Ba2CuO3 (Immm), +1.2% (001) biaxial strain
functional: DFT (r2SCAN)
calculated bandgap: 0.00 eV

Ag3Sn4 (P-3m1)
functional: DFT (r2SCAN)
ρ: 7.912 g/cm^3
mean nearest-neighbour distance: 2.859 Å
a: 4.273 Å
length of lattice vector c: 10.60 Å
average Ag-site bond length (6 nearest neighbors): 2.861 Å